| Crystal | Functional | Remark | Static dielectric constant |
|---|---|---|---|
| non-crystalline silicon calcium oxynitride (Si₀.₇₉Ca₀.₂₁O₀.₆₁₅N₀.₇₈₃) | r²SCAN | a learned potential made the glass | 8.352 |